| Compound | System | Method | Remark | Result |
|---|---|---|---|---|
| amorphous Al₂O₃ with 7.2 OH/nm² | reaction C3H4F3S* + H* → CF3C2H4SH at a full inhibitor layer of CF3C2H4SH (bound by CF3C2H4SH + OH* → C3H4SF3* + H2O; 2.7 per nm²), 1.11 nm² supercell | transition-state theory on r2SCAN+rVV10 | this method missed its lab check on layers' densities and losses; one patch of a glass that a learned potential made; the loss may only thin the layer; the slab has a lower form | lg(r_net / s⁻¹) per site, competing pathways excluded, T = 150 °C 6.6; lg(r_net / s⁻¹) per site, competing pathways excluded, T = 250 °C 8.9; lg(r_net / s⁻¹) per site, competing pathways excluded, T = 350 °C 10.4; lg(r_net / s⁻¹) per site, competing pathways excluded, T = 450 °C 11.4 |
| clean Mo(110) | reaction [C5H7O2]* + Mo(NtBu)2(NMe2)2 → NMe2* + [C5H7O2]Mo(NtBu)2(NMe2)* (Mo(NtBu)2(NMe2)2 = bis(tert-butylimido)bis(dimethylamido)molybdenum) at a full inhibitor layer of acetylacetone (enol) (bound by Hacac → C5H7O2* + ½ H2; 3.3 per nm²), less one molecule per cell,, 1.54 nm² supercell, gas pressure 10 Pa | transition-state theory on optB88-vdW//r2SCAN+rVV10 | not checked against measurements; from a constrained structure, not a true saddle; the product can fall back, so it assumes a further step that takes 1 s; with estimated vibrations | lg(r_net / s⁻¹) per site, competing pathways excluded, T = 150 °C -21.5; lg(r_net / s⁻¹) per site, competing pathways excluded, T = 250 °C -21.1; lg(r_net / s⁻¹) per site, competing pathways excluded, T = 350 °C -20.9 |
| amorphous Ta₂O₅ with 4.7 OH/nm² | reaction O-H* + Hf(NMe2)4 → O-Hf(NMe2)3* + HNMe2 (Hf(NMe2)4 = tetrakis(dimethylamido)hafnium) at a full inhibitor layer of ethanol (bound by EtOH + OH* → C2H5O* + H2O; 4.7 per nm²), less one molecule per cell,, 1.27 nm² supercell, gas pressure 10 Pa | transition-state theory on optB88-vdW//r2SCAN+rVV10 | not checked against measurements; an upper limit; one patch of a glass that a learned potential made; the slab has a lower form; with estimated vibrations | lg(r_net / s⁻¹) per site, competing pathways excluded, T = 150 °C 4.1; lg(r_net / s⁻¹) per site, competing pathways excluded, T = 250 °C 4.1; lg(r_net / s⁻¹) per site, competing pathways excluded, T = 350 °C 4.0 |
| amorphous SiO₂ with 4.1 OH/nm² | reaction Mo(CO)6 → Mo(CO)5* + CO at a full inhibitor layer of acetic acid (bound by AcOH + OH* → C2H3O2* + H2O; 3.4 per nm²), 1.45 nm² supercell, gas pressure 10 Pa | transition-state theory on HSE06-D3(BJ)//r2SCAN+rVV10 | not checked against measurements; one patch of a glass that a learned potential made; the slab has a lower form; with estimated vibrations | lg(r_net / s⁻¹) per site, competing pathways excluded, T = 150 °C -10.1; lg(r_net / s⁻¹) per site, competing pathways excluded, T = 250 °C -8.2; lg(r_net / s⁻¹) per site, competing pathways excluded, T = 350 °C -6.9 |
| bare Ru(0001) | reaction [C2F3O2]* + HfCp(NMe2)3 → NMe2* + [C2F3O2]Hf(C5H5)(NMe2)2* (HfCp(NMe2)3 = (cyclopentadienyl)tris(dimethylamido)hafnium) at a full inhibitor layer of CF3COOH (bound by CF3COOH → C2O2F3* + ½ H2; 6.3 per nm²), less one molecule per cell,, 1.57 nm² cell, gas at 10 Pa | transition-state theory on r2SCAN+rVV10 | not checked against measurements; from a constrained structure, not a true saddle; the adsorbed precursor is ionized, so this holds only at about one per cell; the final products' energy is unknown; with estimated vibrations | lg(r_net / s⁻¹) per site, competing pathways excluded, T = 150 °C -47.7; lg(r_net / s⁻¹) per site, competing pathways excluded, T = 250 °C -40.0; lg(r_net / s⁻¹) per site, competing pathways excluded, T = 350 °C -34.6 |
| a-Si₃N₄ slab terminated by NH₂ (4.3 nm⁻²) and NH (4.3 nm⁻²) | reaction N-H* + Ta(NtBu)(NMe2)3 → N-Ta(NtBu)(NMe2)2* + HNMe2 (Ta(NtBu)(NMe2)3 = (tert-butylimido)tris(dimethylamido)tantalum), 1.16 nm² supercell, gas pressure 10 Pa | transition-state theory on HSE06-D3(BJ)//r2SCAN+rVV10 | r2SCAN+rVV10 missed its lab check on sticking probabilities; crowded by its periodic images; its edge-sharing tetrahedra may be unusually reactive; one patch of a glass that a learned potential made; the slab has a lower form | lg(r_net / s⁻¹) per site, competing pathways excluded, T = 150 °C 3.9; lg(r_net / s⁻¹) per site, competing pathways excluded, T = 250 °C 2.8; lg(r_net / s⁻¹) per site, competing pathways excluded, T = 350 °C 1.6; lg(r_net / s⁻¹) per site, competing pathways excluded, T = 450 °C 0.8 |
| clean W(110) | reaction MoCl5 → MoCl4* + Cl* at a full inhibitor layer of 1-hexyne (bound by BuCCH → C6H9* + ½ H2; 5.4 per nm²), 1.48 nm² supercell, gas pressure 10 Pa | transition-state theory on rev-vdW-DF2//r2SCAN+rVV10 | not checked against measurements; an unconfirmed saddle; the adsorbed precursor is ionized, so this holds only at about one per cell; the product can fall back, so it assumes a further step that takes 1 s; the top may be a constrained point on the way into the layer; with estimated vibrations | lg(r_net / s⁻¹) per site, competing pathways excluded, T = 250 °C -17.0; lg(r_net / s⁻¹) per site, competing pathways excluded, T = 400 °C -16.3; lg(r_net / s⁻¹) per site, competing pathways excluded, T = 550 °C -15.8 |
| amorphous HfO₂ with 6.7 OH/nm² | reaction C5H13O2Si* + H2O → C5H14O3Si + H* at a full inhibitor layer of trimethoxy(propyl)silane (bound by Si(nPr)(OMe)3 + H* → SiC5H13O2* + CH4O; 2.5 per nm²), 1.19 nm² supercell, gas pressure 10 Pa | transition-state theory on HSE06-D3(BJ)//r2SCAN+rVV10 | r2SCAN+rVV10 missed its lab check on layers' densities and losses; a higher saddle may lie on the way; one patch of a glass that a learned potential made; the loss may only thin the layer; with estimated vibrations | lg(r_net / s⁻¹) per site, competing pathways excluded, T = 150 °C -10.1; lg(r_net / s⁻¹) per site, competing pathways excluded, T = 250 °C -8.1; lg(r_net / s⁻¹) per site, competing pathways excluded, T = 350 °C -6.8; lg(r_net / s⁻¹) per site, competing pathways excluded, T = 450 °C -5.8 |
| clean Ge(100)-p(2×2) with buckled dimers | reaction SiHCl3 → SiHCl2* + Cl*, 1.28 nm² supercell, gas pressure 10 Pa | transition-state theory on rev-vdW-DF2//r2SCAN+rVV10 | this method missed its lab check on sticking probabilities; a lower path may exist; the product can fall back, so it assumes a further step that takes 1 s | lg(r_net / s⁻¹) per site, competing pathways excluded, T = 150 °C -1.0; lg(r_net / s⁻¹) per site, competing pathways excluded, T = 250 °C -0.8; lg(r_net / s⁻¹) per site, competing pathways excluded, T = 350 °C -1.6; lg(r_net / s⁻¹) per site, competing pathways excluded, T = 450 °C -3.0 |
| clean (100) surface of TiN | reaction Ru(EtCp)(dmpd) → Ru(dmpd)* + EtCp* (Ru(EtCp)(dmpd) = (2,4-dimethylpentadienyl)(ethylcyclopentadienyl)ruthenium) at a full inhibitor layer of pyridine (bound by pyridine → C5H4N* + ½ H2; 4.5 per nm²), less one molecule per cell,, 1.78 nm² supercell, gas pressure 10 Pa | transition-state theory on rev-vdW-DF2//r2SCAN+rVV10 | not checked against measurements; from a constrained structure, not a true saddle; its electronic state is in doubt; the final products' energy is unknown; with estimated vibrations | lg(r_net / s⁻¹) per site, competing pathways excluded, T = 150 °C -70.7; lg(r_net / s⁻¹) per site, competing pathways excluded, T = 250 °C -57.5; lg(r_net / s⁻¹) per site, competing pathways excluded, T = 350 °C -48.4 |
| clean Cu(111) | reaction AlMe2(OiPr) → AlMe(OiPr)* + Me* (AlMe2(OiPr) = isopropoxodimethylaluminium) at a full inhibitor layer of acetic acid (bound by AcOH → C2H3O2* + ½ H2; 6.7 per nm²), less one molecule per cell,, 1.48 nm² supercell, gas pressure 10 Pa | transition-state theory on optB88-vdW//r2SCAN+rVV10 | not checked against measurements; an unconfirmed saddle; the inhibitors move aside, over an unknown barrier; with estimated vibrations | lg(r_net / s⁻¹) per site, competing pathways excluded, T = 150 °C -0.9; lg(r_net / s⁻¹) per site, competing pathways excluded, T = 250 °C -0.8; lg(r_net / s⁻¹) per site, competing pathways excluded, T = 350 °C -0.9 |
| wurtzite CoO(0001) with 5.7 bridging OH per nm² (a model of cobalt's native oxide) | reaction AcOH → OAc* + H* (by O-H scission; AcOH = acetic acid), 1.40 nm² cell, gas at 10 Pa | transition-state theory on optB88-vdW//r2SCAN+rVV10 | r2SCAN+rVV10 missed its lab check on sticking probabilities; no saddle was found; the product can fall back, so it assumes a further step that takes 1 s; this method nearly closes the oxide's gap | lg(r_net / s⁻¹) per site, competing pathways excluded, T = 150 °C 4.5; lg(r_net / s⁻¹) per site, competing pathways excluded, T = 250 °C 2.5; lg(r_net / s⁻¹) per site, competing pathways excluded, T = 350 °C 0.0; lg(r_net / s⁻¹) per site, competing pathways excluded, T = 450 °C -1.8 |